| formula | space group | system | method | result |
|---|---|---|---|---|
| Tl2BeCl4 | P21/m | - | r²SCAN+rVV10 | net magnetic moment 0.00 μB per atom |
| CaTa2N3 | P63/mcm | (0001) facet | r2SCAN meta-GGA | surface energy 1.97 J/m² |